HSE06 ΔSCF on r2SCAN+rVV10 geometries predicts that an O atom (in C3H6O; bonded to C, and to Si of the surface; accepting an H bond from O) of reacted acetone (inserted into a surface Si-O bond) on amorphous SiO2 with a surface OH density of 4.1 nm⁻² (0.69 nm⁻² coverage) (remark: its lab check passed, but had no case like this; one small patch, and a learned potential made the glass; the surface is metastable, as it has a lower form; other products may be lower) has an E_B(O 1s) (adsorbate-free surface E_vac = 0, calibrated to one experimental line) of 538.42 eV and an O 1s BE shift from the substrate signal of 0.25 eV.
HSE06 ΔSCF on r2SCAN+rVV10 geometries predicts that a surface O atom (bonded to 2 Al, and to Si of the adsorbate; 0.2 Å above the adsorbate-free surface's top heavy atom) beside reacted SiH4 (split into SiH3 (on Al and O) and H (on Al)) on bare α-Al2O3(0001) (coverage 0.73 per nm²) (remark: its lab check passed, but had no case like this; other products may be lower) has an E_B(O 1s) (adsorbate-free surface E_vac = 0, calibrated to one experimental line) of 537.15 eV and an O 1s BE shift from the substrate signal of 1.91 eV.
RPBE ΔSCF on r2SCAN+rVV10 geometries predicts that an O atom (in CO; bonded to C) of reacted Co(CO)3(NO) (split into C2CoNO3 (on Co and Si) and CO (on Co)) on bare CoSi2(111) slab whose topmost trilayer is Si–Co–Si (0.91 nm⁻² coverage) (remark: its lab check passed, but had no case like this; other products may be lower) has a BE(O 1s) relative to the Fermi edge with single-line experimental calibration of 531.93 eV.
r2SCAN ΔSCF on r2SCAN+rVV10 geometries predicts that a surface O atom (bonded to 3 Hf, and to Hf of the adsorbate; 1.5 Å below the adsorbate-free surface's top heavy atom) beside the adsorbed product of the step O-H* + O-Hf(NEt2)3* → (O)2Hf(NEt2)2* + HNEt2 (earlier: Hf(NEt2)4 binds at O-H and loses NEt2 as HNEt2) on surface-hydroxylated m-HfO2(-111) (2.3 OH_t and 2.3 OH_br per nm²) (0.76 nm⁻² coverage) (remark: its lab check passed, but had no case like this; the product may have lower forms) has an E_B(O 1s) (adsorbate-free surface E_vac = 0, calibrated to one experimental line) of 535.37 eV, an O 1s BE shift from the substrate signal of 0.16 eV, an O 1s XPS shift due to initial-state effects, measured from the substrate's own peak of 0.15 eV and an O 1s core-level shift from the substrate line (final-state part only) of 0.01 eV.
r2SCAN ΔSCF on r2SCAN+rVV10 geometries predicts that a surface O atom (bonded to H and Ga, and to Hf of the adsorbate; 0.9 Å below the adsorbate-free surface's top heavy atom) beside intact adsorbed Hf(NMe2)4 on amorphous InGaZnO4 with a surface OH density of 6.9 nm⁻² (0.86 nm⁻² coverage) (remark: its lab check passed, but had no case like this; one small patch, and a learned potential made the glass; the surface is metastable, as it has a lower form) has an E_B(O 1s) (adsorbate-free surface E_vac = 0, calibrated to one experimental line) of 536.33 eV, an O 1s BE shift from the substrate signal of 1.78 eV, an O 1s XPS shift due to initial-state effects, measured from the substrate's own peak of 0.68 eV and an O 1s core-level shift from the substrate line (final-state part only) of 1.10 eV.
HSE06 ΔSCF on r2SCAN+rVV10 geometries gives a surface O atom (bonded to H and Ga, and to Mo of the adsorbate; 0.4 Å below the adsorbate-free surface's top heavy atom; one of 2 alike) beside the adsorbed product of the step O-H* + MoO2Cl2 → O-MoO2Cl* + HCl on hydroxylated β-Ga2O3(010) surface with 5.8 terminal and 5.8 bridging OH groups per nm² (0.73 nm⁻² coverage) (remark: its lab check passed, but had no case like this; the product may have lower forms) an E_B(O 1s) (adsorbate-free surface E_vac = 0, calibrated to one experimental line) of 537.14 eV and an O 1s BE shift from the substrate signal of 1.38 eV.
r2SCAN ΔSCF gives an added O atom (bonded to 1 Al at 1.83 Å and 4 Ti at 2.03 to 2.06 Å; 4.1 Å into the electrode from the electrode's outer plane) at interstitial O (4.1 Å into the electrode from the electrode's outer plane) in a stack of (001)-oriented monoclinic HfO2 between (001)-oriented Ti3AlC electrodes (remark: atoms' shifts narrowly missed their lab check; one small model of the interface; the stack's own moments are left out) an O 1s XPS peak position in binding energy (E_F = 0, calibrated to one measured peak) of 531.65 eV.
RPBE ΔSCF on r2SCAN+rVV10 geometries predicts that an O atom (bonded to O, and to Ru of the surface) of intact adsorbed O2 on Ru(0001) surface with a 1/4 ML p(2×2) oxygen adlayer in hcp hollow sites (0.99 nm⁻² coverage) (remark: at best metastable, as a reacted form is lower) has a BE(O 1s) relative to the Fermi edge with single-line experimental calibration of 530.44 eV.
RPBE ΔSCF on r2SCAN+rVV10 geometries predicts that a surface O atom (bonded to 3 Mo, and to Al of the adsorbate; 0.2 Å above the adsorbate-free surface's top heavy atom; one of 2 alike) beside reacted AlEt3 (split into C4H10Al (on O) and C2H5 (on Mo)) on Mo(110)-(2×1)-O (θ = 1/2, 3-fold hollow sites) (0.89 nm⁻² coverage) (remark: its lab check passed, but had no case like this; other products may be lower) has a BE(O 1s) relative to the Fermi edge with single-line experimental calibration of 530.80 eV.
r2SCAN ΔSCF gives an O atom (bonded to 2 Zr at 1.94 to 2.02 Å with an angle of 110°; 3.8 Å into the amorphous ZrO2 from the electrode's outer plane) in a stack of amorphous ZrO2 film with TiN(001) top and bottom electrodes (remark: atoms' shifts narrowly missed their lab check; one small model of the interface; the stack has a lower, rebuilt form; the oxide's binding energies are probably too high) an O 1s XPS peak position in binding energy (E_F = 0, calibrated to one measured peak) of 529.87 eV.
PBEsol ΔSCF on r2SCAN geometries gives an added O atom (bonded to 1 Al at 1.87 Å and 2 Ti at 1.88 to 2.10 Å; 2.1 Å into the amorphous Al2O3 from the electrode's outer plane) at interstitial O (2.1 Å into the amorphous Al2O3 from the electrode's outer plane) in a stack of amorphous Al2O3 film with TiN(001) top and bottom electrodes and 5.2 × 10¹⁴ cm⁻² of extra oxygen (remark: atoms' shifts narrowly missed their lab check; one small model of the interface; the stack has a lower, rebuilt form; includes a wider rearrangement of the stack; atoms move off their sites; the oxide's binding energies are probably too high) an O 1s XPS peak position in binding energy (E_F = 0, calibrated to one measured peak) of 530.84 eV.
PBEsol ΔSCF on r2SCAN+rVV10 geometries predicts that an O atom (in CO2; bonded to C) of reacted CO2 (turned into C2H3O2 (with CH3 from the slab, on Si)) on CH3/Si(111) (1 ML, atop) (0.87 nm⁻² coverage) (remark: other products may be lower; less sure, as electrons probably drifted into a level that the hole pulls down) has an E_B(O 1s) (adsorbate-free surface E_vac = 0, calibrated to one experimental line) of 535.75 eV.